First-principles data

Task: estimate the DFT-r2SCAN result for a C vacancy near the interface of SiO2 on 4H-SiC(1-100) (5.6 Å into the 4H-SiC from interface 2, at a site bonded to 4 Si) (remark: one site in one model; shallow levels aren't counted).
Answer: stable charge state q at E$_{F}$ = E$_{V}$ (4H-SiC) 2 e and thermodynamically stable charge state with the Fermi level at the 4H-SiC CBM -2 e